{"compound": "tetragonal BaTiO3(001) thin film (space group P4mm) with chromium (001) top and bottom electrodes shorted together", "system": "16 cation planes thick, ending in TiO2 below and BaO above, bcc Cr strained to fit the film, single domain, polarized away from the top interface", "method": "HSE06 band edges on the r²SCAN+rVV10 line-up", "remark": "this method missed its lab check; an interface reacted; carriers spilled into the film in r2SCAN+rVV10, so barriers and fields reflect a pinned band edge, not the interface", "E_C − E_F at the interface that the polarisation points away from [eV]": -0.05, "electron injection barrier at the electrode to which the polarization points [eV]": 0.40, "Schottky barrier for holes Φ_Bp (P away from the contact) [eV]": 3.39, "p-type Schottky barrier with polarisation pointing towards the interface [eV]": 2.94}
{"compound": "O-transfer step from adsorbed CH3C(CH2)O to the Mo(110) surface, CH3C(CH2)O* → CH3CCH2* + O*", "method": "rev-vdW-DF2", "remark": "not checked against measurements", "energy change of the surface reaction, each species adsorbed on its own [eV]": -1.53}
{"compound": "the gas-phase dissociation Nb(SH)2 → Nb(SH) + SH", "method": "ωB97M-V//ωB97X-D3(BJ)", "remark": "not checked against measurements", "bond dissociation energy D_0 [eV]": 3.69}
{"compound": "orthorhombic NiSi", "space_group": "Pnma, orthorhombic", "system": "Au_{Ni}, chemical-potential range limited by precipitation of the pure elements or by vacancies forming spontaneously, without other compounds as competing phases", "method": "PBEsol on r²SCAN geometries", "remark": "not checked against measurements", "solution energy of Au under Ni-rich conditions, relative to bulk Au [eV]": 1.76, "solution energy of Au under Si-rich conditions, relative to bulk Au [eV]": 0.58}
{"compound": "gaseous Ir(SiH3)(CO)3", "system": "name: tricarbonyl(silyl)iridium", "method": "ωB97X-D3(BJ)", "zero-point vibrational energy [eV]": 1.371}
{"compound": "W(110) (clean surface)", "system": "reaction Ru(EtCp)(NC4H4) → Ru(EtCp)* + NC4H4* (Ru(EtCp)(NC4H4) = (ethylcyclopentadienyl)(pyrrolyl)ruthenium), 1.13 nm² surface unit cell", "method": "r²SCAN+rVV10", "remark": "not checked against measurements", "reaction energy with the products still adsorbed and the surface annealed, referenced to the separated reactants [eV]": -5.14}
{"compound": "cubic Ag", "space_group": "Fm-3m, cubic", "system": "Pd substituting for Ag at the unstable stacking fault for 1/6[11-2] slip on (111)", "method": "PBEsol on r²SCAN geometries", "remark": "not checked against measurements", "ΔE_seg (site adjacent to the fault plane, nearest position, negative = segregation favored) [eV]": 0.040, "E_seg at the most stable site near the fault, negative for binding [eV]": 0.000}
{"compound": "Pca2_1 Hf0.5Zr0.5O2 (100) slab in vacuum (6 cation layers)", "system": "polar c axis, alternating Hf and Zr planes, 2×1 supercell, clean surfaces", "method": "HSE06 on r²SCAN+rVV10 geometries", "remark": "not checked against measurements; the k-mesh can miss a band edge", "electron affinity of the P+ face measured from the bulk E_C [eV]": 2.91, "EA (bulk band edge, negative polar face) [eV]": 3.68}
{"compound": "NH2 adsorbed on Al3Sc(111) exposing both Al and Sc atoms", "method": "rev-vdW-DF2", "Bader charge on the adsorbate (net) [e]": -0.81, "adsorption-induced work function change at a coverage of one adsorbate per 1.16 nm² [eV]": -0.30, "highest harmonic wavenumber of the adsorbate [cm-1]": 3401}
{"compound": "antiferrodistortive SrTiO3", "system": "(v_{Sr} + H_{i}) complex, charge -1, atom: Sr with 12 O at 2.67 to 2.86 Å, 3.9 Å from the defect", "method": "r²SCAN", "ground-state q_Bader(Sr) [e]": 1.63, "defect-induced change in the Bader charge on strontium [e]": 0.00}
{"compound": "an extra Ru atom in hydrogenated amorphous silicon carbonitride (SiCN:H) with 39% H", "system": "Fermi level at mid-gap", "method": "r²SCAN+rVV10 on r²SCAN geometries", "remark": "not checked against measurements; the glass is a bond-switching model", "most stable charge state [e]": 0.00}
{"compound": "the reaction Rh(cod)(Cp)* → Rh(cod)* + (Cp)* on Rh(111) precovered with 5.1 O per nm²", "system": "1.57 nm² cell, cod: 1,5-cyclooctadiene", "method": "rev-vdW-DF2", "remark": "this method missed its lab check on clean surfaces' barriers; any barrier to entering the layer is left out; the saddle is mainly another motion than the bond's breaking", "transition-state energy referenced to the vapour-phase reactant [eV]": -0.96}
{"compound": "the aqueous oxidation of the Si-Si bond of Si(SiH3)F2-SiH3 (a cluster model of silicon) by H2O2 with HF", "system": "3 further explicit waters, etchant at 1 mol/L, its parts already together, multistep oxidation", "method": "ωB97M-V/SMD//B3LYP-D4", "remark": "this method missed its lab check", "ΔG_RC relative to isolated reactants (T = 25 °C) [kJ/mol]": 26.0, "G_rel of the intermediate (adduct, 25 °C, separated reactants as reference) [kJ/mol]": 39.2, "relative Gibbs energy of TS2 at 25 °C (forming Si-O, breaking Si-Si and O-O, transferring H, separated reactants = 0) [kJ/mol]": 69.0, "relative Gibbs energy of the post-reaction complex (25 °C, separated reactants as zero) [kJ/mol]": -540.8}
{"compound": "t-HfO2 (100) slab in vacuum (P42/nmc, 10 cation layers)", "system": "indices in the a, b, c = 3.6, 3.6, 5.2 Å setting, adsorbate-free", "method": "r²SCAN+rVV10", "remark": "not checked against measurements; it may have no barrier to the lower form; only metastable", "distance between cation planes 1 and 2, counting inward from the surface (average of top and bottom faces) [Å]": 1.507, "distance between cation planes 2 and 3, counting inward from the surface (average of top and bottom faces) [Å]": 1.941, "distance between cation planes 3 and 4, counting inward from the surface (average of top and bottom faces) [Å]": 1.743, "distance between cation planes 4 and 5, counting inward from the surface (average of top and bottom faces) [Å]": 1.800, "distance between cation planes 5 and 6, counting inward from the surface (average of top and bottom faces) [Å]": 1.780}
{"compound": "wurtzite GaN", "system": "Nb_{Ga}, q = +2, without phonon-carrier scattering, orientational average", "method": "r²SCAN + T-matrix and Boltzmann transport", "remark": "this method missed its lab check on dopants that give free carriers; the defect's scattering is probably a little low", "defect concentration n_d that lowers κ_L by 10% at 300 K [cm^-3]": 1.5e+19, "defect concentration n_d that lowers κ_L by 50% at 300 K [cm^-3]": 2.2e+20}
{"compound": "monoclinic ZrO2", "space_group": "P21/c, monoclinic", "system": "C_{O}, charge -1, spin 1/2, on the O site with 4 Zr at a mean 2.21 Å, about C1 symmetry, nucleus: C with 4 Zr at 2.17 to 2.28 Å, part of the defect and with the most spin", "method": "DD-PBE0 on HSE06 geometries", "remark": "this charge is never the stable one", "isotropic ¹³C hyperfine coupling constant [MHz]": 21.3, "anisotropic ¹³C HFC A_aniso (A∥ = A_iso + 2A_aniso) [MHz]": 57.9, "atomic spin population (Voronoi partitioning) [electrons]": 0.689}
{"compound": "wurtzite ZnO", "space_group": "P63mc, hexagonal", "system": "Fe_{Zn}, lowest formation energy configuration for each q", "method": "DD-r²SCAN", "remark": "not checked against measurements", "(0/+1) donor level above the valence band [eV]": 3.03, "pressure coefficient of the energy separation from the VBM up to the (+1/0) level [meV/GPa]": -4, "pressure coefficient of E_C − ε(+1/0) [meV/GPa]": 19, "expt.": "ZnO (P63mc): defect level below the conduction band 1.4 eV (single crystal, for Fe, deep donor, Fe3+ to conduction band, optical ionisation threshold)"}
{"compound": "Mo/N-terminated β-Mo2N(001) with adsorbed CH3CC", "method": "optB88-vdW//rev-vdW-DF2", "remark": "the same calculation in rev-vdW-DF2 missed its lab check", "formation energy w.r.t. CH4(g) + H2(g) [eV]": 2.46}
{"compound": "a parallel bilayer of SnS2 on GaSe sliding from AbbA BcA to AbbA CaB stacking", "system": "sites lettered from the bottom, anions in capitals, strained to a common lattice", "method": "rev-vdW-DF2", "remark": "not checked against measurements; sensitive to the choice of valence shells", "interlayer binding energy (in AbbA BcA stacking) [meV/Å²]": 16.64, "sliding barrier (out of AbbA BcA stacking) [meV per unit cell]": 19.96, "sliding barrier per area (out of AbbA BcA stacking) [meV/Å²]": 1.657, "sliding barrier (out of AbbA CaB stacking) [meV per unit cell]": 12.80, "peak interlayer shear stress (out of AbbA BcA stacking) [MPa]": 355}
{"compound": "surface reaction SiH3Cl_ads → SiH2Cl_ads + H_ads on tetragonal MoSi2(110) terminated by both Mo and Si atoms", "method": "rev-vdW-DF2", "remark": "it probably has a faster way to split", "r(Si···H) of the scissile bond in the transition structure [Å]": 2.37, "transition-state imaginary-mode wavenumber with immobile slab atoms, sign dropped [cm-1]": 115, "q_ads(TS), net Bader charge [e]": -0.57, "zero-point vibrational energy correction to the forward reaction barrier [eV]": -0.08}
{"compound": "formation of [Zn(C2H4N4)(H2O)5]²⁺ from [Zn(H2O)6]²⁺ and C2H4N4 in aqueous solution with release of H2O", "system": "ligand, in any protonation state: 3-amino-1,2,4-triazole", "method": "LC-ωPBE-D3(BJ)/SMD//B3LYP-D4 with no outer waters", "remark": "the same calculation in ωB97M-V/SMD missed its lab check; the method's mean absolute error on like measurements is 8.8 log units", "log10 K_assoc at T = 25 °C": 3.1}
{"compound": "one Rh adatom on free-standing monolayer 1H-MoS2 carrying a columnar O double substitution of S", "system": "at its adsorption site", "method": "r²SCAN+rVV10", "remark": "this method missed its lab check", "magnitude of z relative to the sheet midplane [Å]": 2.65}
{"compound": "gaseous ClF", "system": "name: chlorine monofluoride", "method": "ωB97M-V without VV10//ωB97X-D3(BJ)", "remark": "not checked against measurements", "static isotropic electronic polarizability α_iso [Å3]": 2.74}
{"compound": "cation-deficient wurtzite Al0.75Sc0.25N with 6.25% of cation sites vacant to compensate Si on 18.8% of cation sites", "system": "no applied stress, one SQS realization with cell contents Al24Sc12Si9N48", "method": "r²SCAN+rVV10", "stiffened longitudinal acoustic velocity along c [km s⁻¹]": 8.82}